DFT results

Formula, Space group, Case, Method, Remark, Magnetic moment per atom [Bohr magnetons per atom]
Sr2IrPdO6, I4/m, -, optB88-vdW, -, 0.17
vanadium(III) oxychloride, -, "sheet, -1% in-plane biaxial strain", r2SCAN meta-GGA, -, 0.67
Hf9V3WP, P6_3/mmc, -, DFT (PBE), -, 0.00
MnCoPd3Ni3, P-4m2, +1.5% (100) biaxial strain, DFT (PBEsol), -, 1.06
rutile nickel fluoride, -, -, DFT (PBE), not the ground state, 0.67
Ge2VSbTe5, P3m1, -0.75% biaxial strain in the (0001) plane, DFT-LDA, -, 0.23
MnFeCr4S8, F-43m, -, DFT (PBEsol), not the ground state, 1.45
NaLiNiF4, P4_122, -, r2SCAN meta-GGA, -, 0.29